Relaxed structures from a DFT study of C on O's site next to F on O's site in SiO2 (P3221)

They can include metastable forms and reference structures, such as a clean host or a free molecule. Learned potentials proposed many of the starting structures, and made any amorphous part.

A periodic cell (CFO94Si48, charge -1), relaxed in HSE06:
144
Lattice="-12.2981 4.2602 0 -2.4596 -12.7805 0 7.3788 4.2602 10.8321" pbc="T T T"
Si -8.577 -6.228 0.011
Si -6.079 -2.016 0.005
Si -1.177 -1.93 0.045
Si -8.557 2.262 0.021
O -4.666 -10.457 0.5
O -2.196 -6.046 0.64
O -9.579 -1.746 0.642
O -7.101 2.542 0.641
O -12.097 -6.016 0.706
O -7.138 -5.993 0.69
O -4.639 -1.816 0.674
O -11.978 2.349 0.705
Si -1.316 0.977 0.851
O -2.234 -11.232 0.959
O -9.609 -6.744 1.135
O -4.666 -6.749 1.138
O -12.028 -2.516 1.134
O -7.122 -2.516 1.134
O -4.673 1.735 1.074
O -2.146 -2.657 1.171
O -9.501 1.748 1.219
Si -11.051 -6.517 1.817
Si -6.104 -6.513 1.815
Si -1.178 -6.528 1.789
Si -8.565 -2.256 1.79
Si -3.581 -2.308 1.795
Si -6.088 1.998 1.773
Si -10.967 1.944 1.859
O -9.1 -3.631 2.434
O -6.622 0.624 2.421
O -1.608 0.558 2.406
O -11.525 -7.91 2.466
O -6.612 -7.896 2.453
O -1.685 -7.908 2.45
O -4.142 -3.67 2.464
O -11.419 0.554 2.536
O -1.092 -5.405 2.942
O -10.947 -5.404 2.98
O -6 -5.421 2.997
O -3.512 -1.181 2.956
O 1.385 -1.173 3.005
O -8.463 -1.149 2.958
O -5.988 3.094 2.953
F -3.589 -9.534 3.082
Si -2.559 -0.015 3.543
Si -7.526 -8.545 3.608
Si -10 -4.267 3.612
Si -5.073 -4.264 3.625
Si -0.159 -4.282 3.62
Si -7.524 -0.009 3.597
Si -9.984 4.239 3.632
Si -2.587 -8.473 3.651
O -6.021 -3.125 4.248
O -1.086 -3.115 4.225
O -3.5 1.117 4.22
O -8.471 -7.422 4.27
O -3.479 -7.304 4.285
O -10.924 -3.136 4.285
O -8.457 1.118 4.267
O 1.411 1.124 4.306
O -9.032 -4.905 4.73
O -6.571 -0.625 4.744
O -1.636 -0.605 4.738
O -1.662 -9.153 4.771
O 0.7 -4.913 4.821
O -4.149 -4.846 4.815
O -9.027 3.62 4.773
O -4.121 3.61 4.753
Si -8.536 -6.278 5.408
Si 1.283 -6.273 5.442
Si -6.089 -2.01 5.411
Si -1.135 -1.986 5.377
Si -8.52 2.241 5.421
Si -3.598 2.224 5.385
Si 1.326 2.26 5.442
Si -3.598 -6.211 5.46
O -7.073 -6.045 6.036
O 0.323 -1.774 6.029
O -9.559 -1.694 6.038
O -2.155 -5.964 6.119
O -4.643 -1.798 6.085
O -7.066 2.479 6.061
O -2.156 2.49 6.055
O 2.762 2.54 6.106
O -7.123 -2.497 6.541
O -2.141 -2.461 6.543
O -4.613 -6.76 6.583
O 0.283 -6.782 6.595
O 2.77 -2.506 6.582
O -4.612 1.745 6.552
O 0.305 1.779 6.594
O -7.085 6.039 6.571
Si -6.072 -6.501 7.215
Si -3.588 -2.265 7.211
Si 1.311 -2.25 7.21
Si -8.575 -2.247 7.199
Si -6.051 2.018 7.227
Si -1.155 2.013 7.224
Si -1.147 -6.495 7.267
Si 3.783 2.047 7.265
O 3.13 -7.864 7.786
O -1.702 -7.867 7.894
O -4.007 -3.681 7.854
O 0.781 -3.611 7.882
O -1.668 0.634 7.874
O 3.253 0.645 7.866
O -6.567 0.655 7.909
O -4.114 4.919 7.901
O 3.847 -5.38 8.348
O -5.987 -5.337 8.32
O 1.375 -1.112 8.349
O -5.988 3.174 8.349
O -1.074 -5.367 8.415
O -3.527 -1.136 8.367
O -1.092 3.135 8.382
O 3.874 3.121 8.443
Si -5.022 -4.24 8.981
Si -7.535 0.008 9.03
Si -2.621 0.021 9.02
Si 2.313 0.018 9.011
Si -5.098 4.332 9.042
Si -0.158 4.265 9.049
Si 2.276 -8.421 9.087
Si -0.156 -4.209 9.051
O 1.177 -7.235 9.437
O -5.881 -3.002 9.517
O -3.563 1.171 9.64
O -6.021 5.491 9.649
O -1.103 -3.055 9.656
O 3.805 -3.116 9.653
O 1.362 1.14 9.662
O -1.102 5.39 9.707
O -4.19 -4.895 10.199
O 0.748 -4.79 10.25
O -6.635 -0.615 10.211
O -1.71 -0.579 10.209
O 3.227 -0.624 10.173
O 0.779 3.629 10.196
O -4.19 3.661 10.203
C 5.701 3.966 10.499
Si 1.228 -6.263 10.726
Si -6.117 -2.031 10.785
Si 3.731 -2.007 10.819
Si -3.651 2.278 10.816

A periodic cell (CFO94Si48, charge +1), relaxed in HSE06:
144
Lattice="-12.2981 4.2602 0 -2.4596 -12.7805 0 7.3788 4.2602 10.8321" pbc="T T T"
Si -3.632 -6.253 0.013
Si -8.53 2.26 0.008
Si -1.061 -2.06 0.058
O -4.677 -10.456 0.447
O -7.115 -6.017 0.644
O -7.066 2.502 0.626
O -12.079 -6.044 0.735
O -2.192 -5.992 0.684
O -9.571 -1.776 0.652
O -4.685 -1.713 0.651
O -11.935 2.363 0.741
Si -3.757 -11.679 0.938
O -2.216 -11.289 0.903
O -4.654 -6.781 1.139
O -9.584 -6.746 1.139
O -12.031 -2.53 1.125
O -7.118 -2.526 1.148
O -2.241 -2.381 1.097
O -9.464 1.74 1.216
O -4.646 1.783 1.171
Si -11.013 -6.538 1.841
Si -6.104 -6.531 1.79
Si -1.164 -6.528 1.806
Si -8.565 -2.274 1.809
Si -3.704 -2.249 1.805
Si -6.106 2.006 1.824
Si -10.896 1.921 1.905
O -1.738 0.454 2.317
O -6.629 -7.912 2.427
O -1.691 -7.911 2.444
O -4.161 -3.664 2.395
O -11.496 -7.932 2.482
O -9.084 -3.647 2.467
O -11.397 0.536 2.538
O -6.607 0.62 2.465
F -3.521 -9.613 3.034
O -10.927 -5.428 3.005
O -6.008 -5.427 2.964
O -1.047 -5.42 2.973
O -8.468 -1.154 2.965
O -3.614 -1.184 3.008
O 1.415 -1.184 3.023
O -6.037 3.121 2.982
Si -7.54 -8.525 3.606
Si -2.58 -8.502 3.64
Si -9.998 -4.276 3.635
Si -5.071 -4.282 3.589
Si -7.534 -0.021 3.621
Si -2.631 -0.04 3.579
Si -0.111 -4.305 3.656
Si -9.955 4.234 3.656
O -5.995 -3.14 4.242
O -1.038 -3.119 4.225
O -3.501 1.151 4.199
O -8.461 -7.382 4.266
O -3.524 -7.376 4.274
O -10.944 -3.147 4.287
O -8.473 1.111 4.277
O 1.403 1.112 4.292
O -4.1 -4.871 4.731
O -1.635 -0.619 4.697
O -4.126 3.633 4.747
O -1.649 -9.164 4.765
O -9.055 -4.882 4.796
O -6.603 -0.655 4.78
O -9.015 3.623 4.811
O 0.757 -4.923 4.861
Si -8.524 -6.265 5.423
Si -3.586 -6.234 5.41
Si -6.072 -2.035 5.414
Si -1.112 -1.986 5.374
Si -8.519 2.228 5.441
Si 1.32 2.244 5.435
Si -3.589 2.256 5.378
Si 1.285 -6.314 5.466
O -2.125 -6.005 6.043
O 0.336 -1.736 6.027
O -2.133 2.495 6.016
O -7.068 -6.019 6.062
O -9.555 -1.834 6.111
O -4.625 -1.802 6.074
O -7.057 2.448 6.068
O 2.772 2.5 6.09
O -2.125 -2.458 6.53
O -4.584 1.75 6.545
O 0.297 -6.817 6.637
O -4.59 -6.712 6.576
O -7.082 -2.55 6.572
O 2.771 -2.517 6.602
O 0.311 1.775 6.599
O -7.058 6.022 6.598
Si -6.046 -6.492 7.213
Si -1.17 -6.517 7.238
Si -3.572 -2.271 7.202
Si -8.502 -2.246 7.248
Si 1.307 -2.245 7.212
Si -6.025 2 7.218
Si -1.161 2.006 7.207
Si 3.78 1.975 7.228
O -3.999 -3.697 7.83
O 0.747 -3.613 7.85
O -1.685 0.625 7.843
O -1.727 -7.884 7.872
O -6.508 0.638 7.925
O 3.264 0.609 7.887
O -4.075 4.91 7.881
O 3.273 -7.852 8.024
O -5.967 3.164 8.338
O -5.985 -5.358 8.364
O -1.109 -5.382 8.382
O 3.882 -5.356 8.363
O -3.525 -1.16 8.372
O 1.372 -1.131 8.376
O -1.134 3.13 8.365
O 3.861 3.09 8.414
Si 2.145 -8.423 9.015
Si -4.984 -4.254 8.975
Si -0.201 -4.21 9.004
Si -7.491 0.033 9.046
Si -2.616 0.009 9.007
Si 2.303 0.001 9.034
Si -5.029 4.278 9.008
Si -0.204 4.266 9.02
O -5.877 -3.027 9.513
O 1.092 -7.352 9.577
O -1.136 -3.073 9.645
O -3.562 1.155 9.633
O -5.958 5.461 9.645
O 3.861 -3.089 9.668
O 1.371 1.154 9.659
O -1.128 5.412 9.672
O -4.16 -4.881 10.213
O 0.73 -4.816 10.187
O -6.622 -0.625 10.236
O -1.697 -0.583 10.194
O 3.223 -0.61 10.208
O -4.156 3.647 10.204
O 0.721 3.637 10.182
C 5.733 3.939 10.487
Si 1.164 -6.235 10.768
Si -6.055 -2.028 10.762
Si -1.192 -1.973 10.826
Si -3.636 2.247 10.818
Si 1.246 2.26 10.821

A periodic cell (CFO94Si48, charge +2, net moment 1 μB), relaxed in HSE06:
144
Lattice="-12.2981 4.2602 0 -2.4596 -12.7805 0 7.3788 4.2602 10.8321" pbc="T T T"
Si -3.673 -6.139 0.047
Si -13.554 -6.018 0.001
Si -1.272 -2.026 0.021
Si -6.185 -1.936 0.041
Si -11.106 -1.991 0.065
O -7.305 2.374 0.541
O -12.085 -5.959 0.629
O -4.788 -10.224 0.725
O -2.228 -5.952 0.739
O -7.156 -5.896 0.707
O -9.65 -1.707 0.684
O -4.756 -1.708 0.736
O 0.122 -1.782 0.781
O -2.278 -10.931 1.046
O -2.329 -2.679 1.042
O -9.737 1.593 1.009
O -4.825 1.714 1.036
O -9.62 -6.725 1.069
O -4.699 -6.711 1.15
O -12.08 -2.604 1.184
O -7.199 -2.484 1.157
Si -11.06 -6.515 1.75
Si -6.242 1.956 1.746
Si -3.704 -10.773 1.782
Si -6.147 -6.499 1.814
Si -8.648 -2.26 1.815
Si -3.706 -2.334 1.799
Si -11.106 1.915 1.833
Si -1.219 -6.556 1.851
O -11.558 -7.943 2.314
O -6.692 -7.913 2.35
O -1.701 0.572 2.338
O -1.785 -7.947 2.423
O -9.157 -3.658 2.418
O -4.251 -3.684 2.493
O 0.754 -3.735 2.485
O -6.702 0.607 2.513
O -6.145 3.149 2.82
O -3.585 -9.743 3.015
O -10.966 -5.466 2.975
O -3.477 -1.255 2.969
O -8.566 -1.171 3.003
O 1.45 -1.242 2.967
O -6.042 -5.485 3.076
O -1.04 -5.522 3.083
Si -7.576 -8.589 3.511
Si -2.541 -0.084 3.543
Si -9.944 4.219 3.545
Si -2.634 -8.598 3.623
Si -10.014 -4.331 3.603
Si -5.07 -4.368 3.695
Si -0.081 -4.384 3.7
Si -7.637 -0.048 3.668
O -3.498 1 4.24
O 1.42 1.096 4.189
O -8.436 -7.475 4.29
O -3.549 -7.475 4.331
O -8.53 1.099 4.336
O -10.897 -3.226 4.367
O -0.985 -3.249 4.392
O -5.969 -3.245 4.455
O -1.498 -0.666 4.624
O -4.138 3.498 4.578
O -1.63 -9.192 4.734
O -9 -4.95 4.696
O -8.96 3.657 4.692
O -4.093 -4.983 4.828
O 0.969 -4.961 4.792
O -6.803 -0.776 4.877
Si -3.569 2.193 5.313
Si -8.528 -6.316 5.382
Si -3.466 -6.328 5.443
Si -5.976 -2.007 5.45
Si -1.018 -1.99 5.391
Si 1.365 2.206 5.354
Si -8.482 2.302 5.415
Si 1.47 -6.327 5.475
O -4.544 -1.47 5.914
O -2.106 2.484 5.932
O -1.962 -6.079 5.967
F -7.105 -6.017 6.024
O -6.981 2.506 5.957
O 2.811 2.454 6.013
O -9.301 -1.946 6.071
O 0.414 -1.717 6.058
O 0.354 1.712 6.514
O -4.539 1.771 6.532
O -2.086 -2.324 6.562
O -7.024 6.041 6.596
O -4.311 -6.832 6.744
O 0.497 -6.685 6.716
O 2.87 -2.344 6.66
O -6.756 -2.669 6.926
Si -3.539 -1.97 7.089
Si -1.105 2.017 7.1
Si -1.006 -6.417 7.223
Si -5.982 2.102 7.154
Si 3.809 2.05 7.212
Si 1.393 -2.148 7.267
Si -8.412 -2.239 7.371
O -4.277 -3.318 7.604
O 0.898 -3.535 7.919
O -1.64 0.728 7.88
O -6.518 0.793 7.923
O -1.542 -7.746 7.984
O 3.302 0.726 7.96
O -8.839 -3.587 8.107
Si -2.591 5.911 8.137
Si -5.717 -3.525 8.25
O -1.015 3.238 8.172
O -5.89 3.32 8.204
O -3.771 4.858 8.17
O -1.081 -5.21 8.282
O 3.961 -5.24 8.342
O -3.547 -0.956 8.322
O 3.876 3.268 8.271
O 1.388 -1.009 8.407
C -5.392 -5.249 8.913
Si -0.101 4.281 8.937
Si -0.132 -4.122 9.01
Si -2.608 0.148 9.026
Si 2.305 -8.463 9.088
Si 2.304 0.13 9.076
Si -7.511 0.231 9.053
Si -5.022 4.329 9.08
O -1.325 5.454 9.37
O -6.178 -2.669 9.484
O 1.363 -7.283 9.628
O -1.061 -2.962 9.62
O 3.792 -2.908 9.625
O -3.573 1.28 9.634
O 1.337 1.299 9.641
O -5.947 5.546 9.567
O -4.577 -5.019 10.017
O 0.682 -4.824 10.208
O -1.727 -0.498 10.205
O 3.176 -0.47 10.297
O -6.661 -0.316 10.314
O 5.548 3.642 10.314
O 0.587 3.728 10.265
O -4.355 3.656 10.376
Si 1.184 -6.216 10.829
Si -1.193 -1.889 10.819
Si -1.385 6.48 10.766

A periodic cell (CFO94Si48, charge +3), relaxed in HSE06:
144
Lattice="-12.2981 4.2602 0 -2.4596 -12.7805 0 7.3788 4.2602 10.8321" pbc="T T T"
Si -13.571 -6.022 0.035
Si -6.174 -1.959 0.037
Si -1.296 -2.025 0.03
Si -3.678 -6.141 0.054
Si -11.106 -2.017 0.064
O -7.278 2.367 0.544
O -12.083 -5.979 0.613
O -4.771 -10.252 0.721
O -2.222 -5.958 0.727
O -7.155 -5.921 0.716
O -9.649 -1.718 0.679
O -4.745 -1.717 0.725
O -12.163 2.492 0.729
O -9.762 1.61 0.981
O -4.805 1.703 1.043
O -2.27 -10.936 1.098
O -9.627 -6.747 1.068
O -2.315 -2.658 1.091
O -4.69 -6.71 1.168
O -12.082 -2.618 1.186
O -7.194 -2.49 1.152
Si -11.063 -6.525 1.749
Si -3.712 -10.79 1.809
Si -1.225 -6.571 1.845
Si -6.144 -6.514 1.825
Si -8.645 -2.276 1.81
Si -3.717 -2.331 1.814
Si -11.138 1.92 1.825
Si -6.206 1.946 1.77
O -11.577 -7.954 2.302
O -1.798 -7.963 2.41
O -6.678 -7.932 2.363
O -9.155 -3.673 2.409
O 0.727 -3.741 2.445
O -1.7 0.549 2.361
O -4.269 -3.686 2.489
O -6.702 0.596 2.504
O -6.134 3.141 2.835
O -3.61 -9.748 3.033
O -10.971 -5.475 2.971
O -3.516 -1.254 2.989
O -8.558 -1.186 2.998
O 1.434 -1.248 2.956
O -6.046 -5.501 3.091
O -1.05 -5.537 3.08
Si -7.573 -8.585 3.527
Si -9.957 4.212 3.543
Si -2.638 -8.61 3.619
Si -10.018 -4.337 3.596
Si -2.564 -0.092 3.559
Si -5.078 -4.376 3.691
Si -0.092 -4.39 3.677
Si -7.638 -0.057 3.662
O -3.519 1.012 4.226
O 1.404 1.083 4.189
O -8.438 -7.463 4.286
O -3.537 -7.472 4.332
O -10.902 -3.222 4.346
O -8.533 1.089 4.324
O -0.988 -3.245 4.361
O -5.982 -3.26 4.465
O -4.152 3.508 4.615
O -1.632 -9.2 4.73
O -9.012 -4.945 4.702
O -1.551 -0.68 4.667
O -8.971 3.642 4.681
O -4.08 -4.968 4.823
O 0.971 -4.953 4.763
O -6.786 -0.77 4.872
Si -3.584 2.186 5.318
Si -8.533 -6.31 5.384
Si -3.428 -6.307 5.413
Si 1.472 -6.319 5.445
Si -5.964 -2.004 5.427
Si -1.029 -2.013 5.392
Si 1.361 2.197 5.351
Si -8.492 2.29 5.409
O -4.535 -1.51 5.935
O -2.12 2.473 5.937
O -1.937 -6.059 5.96
F -7.11 -6.005 6.031
O -9.296 -1.936 6.044
O 2.81 2.439 6.004
O -6.991 2.493 5.954
O 0.398 -1.73 6.06
O -4.548 1.739 6.532
O 0.351 1.713 6.52
O -2.086 -2.409 6.563
O 2.859 -2.364 6.649
O -7.02 6.041 6.602
O -4.277 -6.789 6.742
O 0.52 -6.67 6.705
O -6.761 -2.658 6.944
Si -3.52 -2.012 7.098
Si -1.113 2.001 7.094
Si -5.989 2.092 7.147
Si -0.981 -6.416 7.214
Si 3.805 2.038 7.206
Si 1.385 -2.163 7.263
Si -8.454 -2.226 7.369
O -4.305 -3.356 7.634
O -1.523 -7.766 7.944
O 0.887 -3.552 7.914
O -1.643 0.72 7.888
O -6.527 0.798 7.939
O 3.303 0.712 7.954
O -8.85 -3.589 8.095
Si -2.519 5.85 8.124
Si -5.784 -3.43 8.218
O -5.866 3.332 8.171
O -1.032 3.25 8.155
O -3.795 4.961 8.239
O -1.081 -5.239 8.305
O 3.946 -5.238 8.342
O -3.525 -1.004 8.33
O 3.859 3.261 8.263
O 1.389 -1.027 8.405
C -5.241 -5.198 8.892
Si -0.046 4.236 8.903
Si -0.127 -4.136 9.018
Si -2.602 0.124 9.034
Si 2.287 -8.469 9.077
Si 2.305 0.114 9.069
Si -7.527 0.233 9.059
Si -5.05 4.322 9.103
O -1.287 5.452 9.36
O -6.234 -2.729 9.537
O 1.354 -7.284 9.618
O -1.07 -2.985 9.626
O 3.774 -2.917 9.636
O -3.58 1.246 9.639
O 1.336 1.287 9.63
O -5.993 5.519 9.593
O -4.61 -5.04 9.982
O 0.693 -4.828 10.218
O -1.717 -0.516 10.212
O 3.174 -0.473 10.299
O -6.673 -0.339 10.308
O 5.54 3.638 10.299
O 0.607 3.713 10.251
O -4.346 3.634 10.363
Si 1.198 -6.223 10.83
Si -1.191 -1.909 10.827
Si -1.332 6.392 10.788

A periodic cell (CFO94Si48, charge +1), relaxed in HSE06:
144
Lattice="-12.2981 4.2602 0 -2.4596 -12.7805 0 7.3788 4.2602 10.8321" pbc="T T T"
Si -8.55 -6.173 0.001
Si -3.663 -6.175 0.021
Si -6.183 -1.972 0.019
Si -13.467 -6.027 0.061
Si -11.092 -2.045 0.074
O -7.193 2.328 0.467
O -4.695 -10.236 0.674
O -2.204 -5.973 0.676
O -7.117 -5.925 0.684
O -9.638 -1.755 0.694
O -4.764 -1.728 0.72
O -12.039 -5.829 0.763
O 0.089 -1.78 0.839
O -2.34 -2.649 0.94
O -9.694 1.705 0.999
O -2.204 -10.923 1.113
O -9.59 -6.687 1.122
O -7.191 -2.523 1.135
O -4.715 1.746 1.058
O -4.663 -6.718 1.163
O -12.073 -2.621 1.209
Si -6.165 1.976 1.699
Si -3.657 -10.757 1.79
Si -11.013 -6.462 1.835
Si -6.114 -6.489 1.817
Si -1.222 -6.533 1.831
Si -8.616 -2.265 1.829
Si -3.681 -2.332 1.764
Si -11.076 1.954 1.827
O -11.534 -7.898 2.354
O -6.65 -7.897 2.382
O -6.676 0.631 2.406
O -1.668 0.605 2.378
O -1.798 -7.894 2.457
O -9.116 -3.65 2.468
O -4.177 -3.687 2.489
O -11.473 0.552 2.493
O -6.127 3.177 2.775
O -3.45 -1.231 2.913
O -3.601 -9.694 3.003
O -6.03 -5.439 3.041
O -1.081 -5.431 3.002
O 1.458 -1.2 2.965
O -8.511 -1.145 2.981
O -10.9 -5.458 3.089
Si -7.591 -8.557 3.508
Si -2.569 -0.05 3.542
Si -2.666 -8.552 3.639
Si -0.131 -4.306 3.648
Si -7.569 0.003 3.599
Si -9.946 4.252 3.562
Si -9.975 -4.279 3.675
Si -5.079 -4.307 3.68
O -8.47 -7.418 4.236
O -3.558 1.044 4.185
O 1.404 1.128 4.191
O -3.589 -7.437 4.344
O -5.992 -3.15 4.329
O -1.047 -3.141 4.274
O -8.489 1.146 4.257
O -10.888 -3.153 4.362
O -4.214 3.52 4.624
O -6.6 -0.618 4.722
O -1.603 -0.614 4.703
O -8.985 3.678 4.72
O -1.673 -9.166 4.753
O -8.974 -4.888 4.785
O 0.808 -4.907 4.811
O -4.174 -4.955 4.862
Si -3.637 2.189 5.312
Si -8.54 -6.308 5.39
Si -6.043 -1.957 5.411
Si -1.103 -1.978 5.389
Si 1.321 2.227 5.364
Si -8.509 2.293 5.393
Si -3.541 -6.299 5.476
Si 1.377 -6.251 5.476
O -2.171 2.468 5.934
F -7.113 -6.111 6.043
O -2.034 -6.028 5.99
O 0.344 -1.723 6.04
O -4.567 -1.642 5.977
O -7.035 2.509 5.996
O 2.758 2.472 6.041
O -9.456 -1.721 6.086
O -4.599 1.721 6.519
O 0.294 1.707 6.499
O -6.989 -2.403 6.645
O -2.125 -2.419 6.561
O 2.799 -2.407 6.587
O -7.069 6.01 6.561
O 0.406 -6.713 6.682
O -4.331 -6.865 6.78
Si -1.167 1.991 7.094
Si -1.074 -6.433 7.223
Si 1.338 -2.181 7.222
Si -3.587 -2.134 7.152
Si -6.035 2.039 7.169
Si 3.78 2.032 7.208
Si -8.46 -2.18 7.27
O -4.169 -3.514 7.77
O -1.601 -7.789 7.941
O -8.946 -3.573 7.917
O 0.823 -3.556 7.883
O -6.585 0.712 7.889
O -1.698 0.687 7.853
O 3.276 0.686 7.923
O -3.754 4.656 8.085
O -1.062 3.192 8.189
Si -2.644 5.805 8.163
O -1.104 -5.27 8.334
O -5.921 3.217 8.263
O 3.865 3.216 8.296
O 3.876 -5.317 8.429
O -3.544 -1.068 8.356
O 1.374 -1.05 8.372
Si -0.132 4.244 8.928
Si 2.34 -8.464 9.005
Si -0.143 -4.166 9.017
Si -5.118 -3.976 8.965
Si -2.625 0.073 9.018
Si 2.291 0.085 9.046
C -5.824 -5.583 9.055
Si -7.542 0.14 9.052
Si -5 4.246 9.067
O -1.33 5.419 9.385
O -5.895 5.488 9.546
O 1.391 -7.321 9.624
O 3.788 -2.973 9.633
O -5.892 -2.773 9.642
O 1.333 1.253 9.625
O -1.077 -3.032 9.673
O -3.581 1.196 9.663
O -4.198 -4.888 10.047
O 0.746 -4.84 10.176
O -1.688 -0.537 10.178
O 5.658 3.648 10.192
O 0.591 3.685 10.234
O 3.169 -0.519 10.258
O -6.636 -0.387 10.285
O -4.322 3.603 10.375
Si -1.3 6.507 10.746
Si 1.265 -6.228 10.8
Si 6.154 2.238 10.787

A periodic cell (CFO94Si48, charge +2, net moment 1 μB), relaxed in HSE06:
144
Lattice="-12.2981 4.2602 0 -2.4596 -12.7805 0 7.3788 4.2602 10.8321" pbc="T T T"
Si -3.634 -6.251 0.001
Si -8.529 2.273 0.014
Si -1.058 -2.054 0.056
O -4.67 -10.451 0.448
O -7.061 2.516 0.625
O -12.075 -6.033 0.722
O -7.123 -6.017 0.655
O -2.205 -5.988 0.693
O -9.585 -1.762 0.666
O -4.695 -1.707 0.659
O -11.934 2.358 0.744
Si -3.752 -11.674 0.94
O -2.209 -11.286 0.909
O -9.589 -6.758 1.134
O -4.667 -6.789 1.114
O -12.044 -2.531 1.116
O -7.132 -2.528 1.127
O -2.244 -2.369 1.09
O -9.457 1.752 1.227
O -4.642 1.789 1.175
Si -11.026 -6.539 1.834
Si -6.103 -6.539 1.795
Si -1.174 -6.53 1.809
Si -8.566 -2.273 1.81
Si -3.703 -2.241 1.805
Si -6.103 2.014 1.821
Si -10.893 1.925 1.908
O -1.735 0.457 2.318
O -6.629 -7.917 2.428
O -1.695 -7.911 2.445
O -4.155 -3.66 2.392
O -11.515 -7.928 2.473
O -9.082 -3.645 2.466
O -11.383 0.535 2.542
O -6.607 0.622 2.453
F -3.527 -9.612 3.04
O -10.914 -5.427 2.993
O -5.993 -5.43 2.96
O -1.039 -5.416 2.971
O -8.463 -1.154 2.966
O -3.616 -1.18 3.011
O 1.407 -1.186 3.035
O -6.038 3.119 2.99
Si -7.542 -8.524 3.61
Si -2.586 -8.501 3.643
Si -9.994 -4.276 3.638
Si -5.062 -4.278 3.585
Si -7.525 -0.012 3.615
Si -2.636 -0.03 3.574
Si -0.098 -4.306 3.655
Si -9.964 4.24 3.656
O -5.995 -3.137 4.23
O -1.018 -3.109 4.225
O -3.504 1.161 4.197
O -8.461 -7.373 4.26
O -3.528 -7.368 4.27
O -10.943 -3.142 4.279
O -8.463 1.119 4.272
O 1.399 1.118 4.298
O -4.097 -4.863 4.734
O -1.647 -0.61 4.702
O -1.65 -9.155 4.768
O -9.053 -4.877 4.798
O -6.603 -0.656 4.773
O -9.011 3.634 4.804
O -4.128 3.642 4.755
O 0.756 -4.923 4.868
Si -8.519 -6.262 5.424
Si -3.587 -6.23 5.411
Si -6.077 -2.038 5.408
Si -1.124 -1.975 5.368
Si -8.516 2.24 5.43
Si -3.591 2.262 5.378
Si 1.323 2.255 5.437
Si 1.283 -6.317 5.468
O -2.123 -5.998 6.036
O 0.317 -1.717 6.046
O -2.133 2.493 6.019
O -7.062 -6.014 6.059
O -9.558 -1.835 6.113
O -4.632 -1.803 6.074
O -7.066 2.453 6.081
O 2.778 2.51 6.086
O -2.134 -2.469 6.52
O -4.587 1.754 6.544
O 0.293 -6.828 6.633
O -4.586 -6.707 6.58
O -7.087 -2.555 6.562
O 2.752 -2.51 6.577
O 0.318 1.789 6.608
O -7.054 6.025 6.598
Si -6.045 -6.488 7.213
Si -1.175 -6.521 7.23
Si -8.504 -2.251 7.249
Si -3.582 -2.279 7.199
Si 1.304 -2.24 7.215
Si -6.024 2.002 7.222
Si -1.155 2.017 7.209
Si 3.785 1.985 7.225
O -4.001 -3.698 7.835
O -1.669 0.629 7.848
O -1.739 -7.882 7.866
O 0.745 -3.603 7.856
O -6.5 0.634 7.923
O 3.262 0.612 7.875
O -4.077 4.911 7.875
O 3.274 -7.854 8.024
O -5.967 3.163 8.345
O -5.988 -5.358 8.368
O -1.101 -5.383 8.375
O 3.885 -5.355 8.357
O -3.51 -1.156 8.36
O 1.373 -1.127 8.38
O -1.144 3.135 8.374
O 3.861 3.089 8.419
Si 2.146 -8.422 9.019
Si -4.991 -4.253 8.98
Si -0.196 -4.22 9.008
Si -7.488 0.033 9.041
Si -2.606 0.012 9.003
Si 2.309 0.016 9.028
Si -5.032 4.287 9.003
Si -0.212 4.278 9.022
O -5.881 -3.017 9.507
O 1.094 -7.348 9.577
O -1.133 -3.073 9.641
O 3.866 -3.078 9.65
O -3.543 1.159 9.641
O -5.96 5.467 9.643
O 1.373 1.165 9.651
O -1.132 5.423 9.677
O -4.164 -4.868 10.221
O 0.733 -4.813 10.191
O -6.628 -0.618 10.24
O -1.695 -0.587 10.193
O 3.22 -0.605 10.203
O 0.715 3.646 10.18
O -4.159 3.654 10.201
C 5.738 3.945 10.489
Si 1.17 -6.235 10.772
Si -6.059 -2.024 10.76
Si -1.194 -1.977 10.828
Si -3.648 2.259 10.818
Si 1.246 2.272 10.814
